Calculated properties

## HfTi₁₂ intermetallic (P6₃/m), (0001)-oriented surface
RPBE results
non-dissociative H₂O adsorption energy with the RPBE functional: -0.68 eV

## potassium nickel chromium sulfide (KNiCr₄S₈) (C2/m), (201̄)-oriented surface
RPBE results
non-dissociative H₂O adsorption energy with the RPBE functional: -0.44 eV